Calculated properties

Q: What does LC-ωPBE-D3(BJ)/SMD//B3LYP-D4 give for the aqueous cleavage of the Si-H bond of Si(SiH3)3-H (a cluster model of silicon) by water (no further explicit waters, etchant at 1 mol/L, direct path with no adduct) (remark: this method missed its lab check)?
A: The Δ‡G at 25 °C (greatest increase from the reactants or any preceding local minimum) is 195.0 kJ/mol and the log10 of the pseudo-first-order Eyring rate constant per bond in s⁻¹ at 25 °C in pure water is -21.4.

Task: estimate the DLPNO-CCSD(T)/CBS//B3LYP-D4 plus ωB97M-V/SMD solvation result for the hydrolysis of the Si–C bond of SiF3-CH3 (a low-k organosilicate cluster model) in aqueous solution (1 further explicit water, in pure water, associative path) (remark: this method missed its lab check).
Answer: Δ‡G at 25 °C (greatest increase from the reactants or any preceding local minimum) 178.6 kJ/mol and log10 of the pseudo-first-order Eyring rate constant per bond in s⁻¹ at 25 °C in pure water -18.5